DFT results

Calculations on ordered AlAs₀.₅P₀.₅ [P3m1] (1/1 superlattice) with PBE yield a theoretical E_g of 1.72 eV.